Calculated properties

ordered Sc0.5Ga0.5N (space group P2/m)
functional: r²SCAN
conduction-band effective mass: 0.37 m_0

Cu2InGaO4 (space group P2/m)
functional: r²SCAN
conduction-band effective mass: 0.50 m_0

La2LuAlO6 (space group C2/m), +1.6% uniaxial strain along [001], other dimensions held
functional: PBE+D3
conduction-band effective mass: 0.88 m_0

Bi2Te2S, sheet
functional: GLLB-SC
conduction-band effective mass: 0.12 m_0

Y2O3 (space group R-3c)
functional: WC
conduction-band effective mass: 0.48 m_0

SnSi5C6 (space group P3m1), under biaxial strain of -2.4% in the (0001) plane, other dimensions fixed
functional: PBE+D3
conduction-band effective mass: 0.50 m_0

defect chalcopyrite ZnGa2S4 (space group I-4), -0.5% uniaxial strain along [100]
functional: GLLB-SC
conduction-band effective mass: 0.25 m_0

Cu2ScGaO4 (space group P-3m1)
functional: LDA
conduction-band effective mass: 0.48 m_0

HfSiO4 (space group P2), -2.25% [010] uniaxial strain
functional: GGA-PBE
conduction-band effective mass: 0.58 m_0

CsRbSnCl6 (space group F-43m)
functional: r²SCAN
conduction-band effective mass: 0.64 m_0

MgCd2ZnS4 (space group Cm)
functional: r²SCAN
conduction-band effective mass: 0.20 m_0

Ag2CO3 (space group C2/m), at 7.5 GPa
functional: r²SCAN
conduction-band effective mass: 0.49 m_0

AlBNP (space group P-6m2)
functional: PBE+D3(BJ)
conduction-band effective mass: 0.26 m_0

HfZr2O6 (space group C2), uniaxial ε_[001] = -3%, ε⊥ = 0
functional: PW91
conduction-band effective mass: 0.64 m_0

ScGa2AlO6 (space group Cm)
functional: GGA-PBE
conduction-band effective mass: 0.35 m_0

Na4ZrCO6 (space group C2), (010) biaxial strain, ε = +3%
functional: mBJ
remark: doubtful
conduction-band effective mass: 2.27 m_0